Calculated properties

Compound & Symmetry & Theory & Energy relative to the most stable decomposition products [meV atom⁻¹] \\
\hline
CdO$_4$PRb & No. 173 & r2SCAN+rVV10 & 12 \\
InO$_4$Sb & No. 14 & r2SCAN+rVV10 & -98 \\
ScNi3Ru3P4 & P-6m2 & r²SCAN & 64 \\
BBa$_2$H$_4$P & No. 186 & r²SCAN & 11 \\